Calculated properties

bare ZnO(101̄0) in the wurtzite structure, ordered monolayer of the amine C18H39N (R-NH2 → RNH2*, R = octadecyl), Γ = 4.47 molecules nm⁻², 3/cell by BEEF-vdW on rev-vdW-DF2 geometries (remark: this kind of calculation missed its lab check; such changes were mostly too negative) => work function change upon coating (vacuum level shift, no band bending) -2.55 eV